Calculated properties

Within r2SCAN+U fit to orders, NiF<sub>3</sub> (nickel trifluoride) in C2/c (transition: Curie) is found to have a θ<sub>CW</sub> (fit to energies of magnetic configurations) of 289 K, a spin-wave bandwidth (total-energy mapping method) of 287 meV and a magnon stiffness by total-energy mapping analysis of 201 meV Å².

Within DFT-PBE, LaPtAg2 in Cmcm is found to have a V/N of 22.2 Å^3/atom.

Measurements on SrI2 (Pbca) find a formation enthalpy of -135.5 kcal/mol, or -1.959 eV/atom (298 K). SrI2 in I41/amd was studied in r2SCAN+rVV10, where its formation enthalpy equals -1.89 eV/atom.

Hg1 Lu1 Se3 Tl1 in P-1 was studied in r2SCAN with spin-orbit coupling, where its r²SCAN spin-splitting energy ΔE at the VBM equals 0.000 meV, its Rashba parameter at the VBM (r2SCAN) equals 0.00 eV Å, its r²SCAN spin-splitting energy ΔE at the CBM equals 0.000 meV, its r2SCAN Rashba coefficient α<sub>R</sub> at the CBM equals 0.00 eV Å and its valley splitting at the valence band maximum (r2SCAN) equals 0.000 meV.

Within DFT-r2SCAN, MgThTeO6 in P312 is found to have a formation enthalpy of -2.59 eV/atom.

Within DFT-r2SCAN, Mg5 Tl3 Tm1 in Fmm2 is found to have a formation enthalpy of -0.10 eV/atom.

Within DFT-r2SCAN, Ba1 La1 O6 Ti2 in P4/mmm (remark: the magnetic order is undecided) is found to have a magnetic moment per atom of 0.04 μB per atom.

Within DFT-r2SCAN, KVP2S7 in C2 is found to have a density ρ of 2.34 g/cm^3, a formation energy with respect to competing phases of -26 meV per atom and a cohesive energy of the solid of 3.75 eV/atom.